Sr2CuGa3Al4 (P-4m2) was studied in DFT (r2SCAN), where its interband ε_2 at 3 eV equals 22 and its interband ε_2 at 5 eV equals 5.6.

CrRu5 (Cm) was studied in DFT (r2SCAN), where its average Bader volume per Cr atom equals 9.9 Å3 and its average Bader volume per Ru atom equals 14.1 Å3.